Task: estimate the HSE06-D3(BJ)//r2SCAN+rVV10 with a ωB97M-V cluster correction result for the etch step (*Ge)(*GeH)2GeH + H2(g) → (*Ge)(*GeH)GeH2 + *GeH2 (H2 breaking the Ge-Ge chain bond) on H/Ge(110) at a coverage of one H on every top-layer Ge atom (1.36 nm² cell) (remark: r2SCAN+rVV10 missed its lab check on barriers).
Answer: activation barrier relative to the adsorbed reactants 3.00 eV, ETS (relative to separated reactants) 2.96 eV and energy barrier for the reverse reaction 2.12 eV

Q: What does LAK + Landauer transport give for Sc impurity at the fcc Cu Σ9 (221)[1-10] symmetric tilt GB (substituting for Cu, 2.61 solute atoms per nm²) (remark: the same calculation in r2SCAN missed its lab check on pure metals' clean boundaries; the solute changed the boundary's structure; may not be converged)?
A: The impurity-induced excess boundary resistance (resistance × area) is 0.121 fΩ m², the specific resistance is 0.376 fΩ m², the mean probability of electron backscattering at the interface is 30.0 % and the conductance per area from the Landauer formula is 0.7968 ×10¹⁵ S/m².

Task: estimate the r2SCAN+rVV10 result for a freestanding (011)-oriented HfO₂ thin film 8 cation layers thick, cut from the ferroelectric orthorhombic Pca2_1 phase (polar axis c, with 1 HCl taken up on each face per 37 Å² cell) (remark: not checked against measurements; it may have no barrier to the lower form; sensitive to the arrangement of H; only metastable).
Answer: vacuum level difference between the polar faces (positive minus negative) -2.32 eV

Q: What does DFT-LDA give for a parallel bilayer of GaSe in AbbA BccB stacking (sites lettered from the bottom, anions in capitals, in an applied vertical field D/ε0, positive upward, atoms held fixed) (remark: not checked against measurements)?
A: The electronic polarizability per area α⊥/ε_0 (from the slope of the potential step versus applied field) is 13.50 angstrom.

Task: estimate the DFT (PBEsol) result for the band of the N-H stretch of weakly hydrogen-bonded NH bonded to two Si (2 modes per cell) at the reacting site before the step N-H* + MoCl5 → N-MoCl4* + HCl on β-Si₃N₄(0001) with surface densities of 6.0 nm⁻² for NH₂ and 6.0 nm⁻² for NH (1.5 nm² cell) (remark: not checked against measurements; rough, from few k-points).
Answer: IIR per cell (in-plane, x + y) 880 km/mol

Task: estimate the r2SCAN-D4/SMD//B3LYP-D4 with no outer waters result for the aqueous conversion of [Ru(NH2OH)(H2O)5]³⁺ (octahedral, doublet, ligand bound by 1 amine N, protonated at O on N) to [Ru(NH2OH)(H2O)5]³⁺ (octahedral, doublet, ligand bound by 1 O on N, protonated at amine N) (ligand, in any protonation state: hydroxylamine) (remark: not checked against measurements).
Answer: change in standard Gibbs free energy at 25 °C -4.8 kJ mol⁻¹

Q: What does r2SCAN meta-GGA give for an O atom (bonded to 3 In; 3.35 Å from the defect) at interstitial H (charge +1; as a hydroxyl; nearest metals In at 2.7 Å, In at 2.7 Å, In at 2.9 Å, Ga at 2.9 Å and In at 3.0 Å) in amorphous In-Ga oxide (In:Ga = 1:1) (remark: not checked against measurements; a learned potential made the glass; without the cell's charged background, about 0.2 eV higher per unit of positive charge; with the core hole its sign may differ)?
A: The initial-state contribution to the O 1s binding energy shift from the average over O atoms in the defect-free film is -0.19 eV and the O 1s binding energy shift in the initial-state approximation, relative to the same atom without the defect is -0.05 eV.

Q: What does r2SCAN+rVV10 give for organosilicate glass (SiCOH) with two methyl groups to three Si (remark: the glass is a bond-switching model)?
A: The calculated band gap including tail states is 6.16 eV.

Task: estimate the r2SCAN meta-GGA result for Ti migration by the vacancy mechanism in TaC (space group Fm-3m) (on Ta's site, paired with a vacancy of Ta).
Answer: Bader charge of Ti in the lowest-energy configuration 1.76 e, m_Ti, lowest-energy state 0.0 μB, relaxation volume in the lowest-energy state -4.0 Å3 and minimum Ti-C distance in the ground state 2.17 angstrom

Q: What does r2SCAN on r2SCAN+rVV10 geometries give for a Ru atom (bonded to 7 C) of intact adsorbed tricarbonyl(1,3-cyclohexadiene)ruthenium on Mo(110) slab with a p(2×1) array of O adatoms in threefold-coordinated hollows (½ monolayer) (coverage 0.89 per nm²) (remark: at best metastable, as a reacted form is lower)?
A: The Q_Bader of Ru (ground state) is 0.69 e, the final-state Bader charge of Ru, including the core-hole charge is 0.28 e and the adsorbate's uptake of Bader electrons in response to core ionisation (overstates the charge transfer) is 0.95.

Task: estimate the LDA on r2SCAN+rVV10 geometries result for a free-standing (100) film of 6 cation layers cut from polar orthorhombic (Pca21) ZrO2 (polar axis c, with 2 HCl taken up on each face per 26 Å² cell) (remark: not checked against measurements; sensitive to the arrangement of H).
Answer: absolute value of the vacuum-level discontinuity across the film 0.00 eV

Q: What does r2SCAN meta-GGA give for tungsten diffusing interstitially in Ti₂AlN (space group P6₃/mmc)?
A: The μ(W) at the transition state is 0.0 μB, the transition-state relaxation volume is 14.7 Å3, the d_min(W-Al) at the TS is 2.44 angstrom and the d_min(W-Ti) at the TS is 2.55 angstrom.